First-principles data

We ran r²SCAN on Ta2Nb10RhAu3 [Pmmm, orthorhombic] and found that its imaginary part of the dielectric constant due to interband transitions at 3 eV is 16 and its imaginary part of the dielectric constant due to interband transitions at 5 eV is 9.5.

We ran r²SCAN on LaBiO2Cl2 [P4mm, tetragonal] and found that its electron effective mass is 0.35 m0.